Within HSE, Cd4PbSe5 (space group C2/m, No. 12) is found to have a theoretical band gap of 0.76 eV.

Within DFT-LDA, a 2D sheet of SnGeO2 is found to have an E_vac − E_CBM of 4.16 eV.